Simulation summary

Q: What does SOGGA give for Cd5BeSe4Te2 (P3m1)?
A: The compression modulus is 50 GPa.

Task: estimate the MACE-MPA-0 (machine-learned potential) result for ScSe4 (P4/mcc).
Answer: compression modulus 30 GPa

Task: estimate the PBEsol result for orthorhombic Hf4MgN5 (Immm).
Answer: compression modulus 255 GPa

Task: estimate the PET-OMat-S (machine-learned potential) result for orthorhombic FeIrNbNi (Pmmm).
Answer: compression modulus 199 GPa

Q: What does PET-OMAD-S (machine-learned potential) give for ScAl2Ga2N5 (Imm2)?
A: The compression modulus is 177 GPa.

Task: estimate the PBEsol result for tetragonal Ba2HfO4 (I4/mmm).
Answer: compression modulus 123 GPa

Task: estimate the MACE-MPA-0 (machine-learned potential) result for Ti6RhPd (Pm-3) (on the lattice of V6RhPd).
Answer: compression modulus 228 GPa

Q: What does PET-OMAD-S (machine-learned potential) give for tetragonal Ga4La2LuSc (P4/mmm)?
A: The compression modulus is 66 GPa.

Task: estimate the r2SCAN result for cubic In2Rh (Fm-3m).
Answer: compression modulus 107 GPa

Q: What does PET-OMat-S (machine-learned potential) give for tetragonal Fe2O9Sr3Ti (P4/mmm)?
A: The compression modulus is 137 GPa.

Q: What does r2SCAN give for SrSi4O9 (P-6c2) (on the lattice of BaSi4O9)?
A: The compression modulus is 129 GPa.

Task: estimate the PBEsol result for tetragonal AlCo2Fe2GaTi2 (P-4m2) (at the lattice parameters of Ti2Fe2Ir2AlGa).
Answer: compression modulus 134 GPa

Task: estimate the PET-OMat-S (machine-learned potential) result for CdAl2O4 (Imma).
Answer: compression modulus 174 GPa

Task: estimate the GAM result for trigonal Ag2NaSe2Tl (P-3m1).
Answer: compression modulus 24 GPa

Task: estimate the PBEsol result for tetragonal Co2MnTl3 (P4/mmm).
Answer: compression modulus 93 GPa

Q: What does SOGGA give for rhombohedral CsF6U (R-3)?
A: The compression modulus is 11 GPa.

Q: What does SevenNet-0 (machine-learned potential) give for tetragonal Al4Hf2Zr (I4/mmm)?
A: The compression modulus is 102 GPa.

Q: What does r2SCAN give for cubic Ba2FeO6Sr (Fm-3m)?
A: The compression modulus is 113 GPa.

Task: estimate the PBEsol result for Lu2ScO2 (I4/mmm) (on the lattice of Lu2BiO2) (remark: doubtful: a control may not isolate what it is meant to, or may not be quite as described).
Answer: compression modulus 52 GPa

Q: What does PET-MAD-S 1.6 (machine-learned potential) give for Ba4AsSe3 (Pm-3m)?
A: The compression modulus is 39 GPa.

Q: What does SevenNet-0 (machine-learned potential) give for CoNi2Ag3In6 (Pm)?
A: The compression modulus is 81 GPa.

Q: What does PBEsol give for tetragonal Ba2BiCu4Sn3 (P-4m2) (at the lattice parameters of Ba2Pd4Sn3Bi)?
A: The compression modulus is 52 GPa.

Task: estimate the r2SCAN result for RuTi3Al4 (P4/mmm).
Answer: compression modulus 140 GPa

Task: estimate the HSE06 result for cubic Cd8Cu3Ir (Pm-3m).
Answer: compression modulus 60 GPa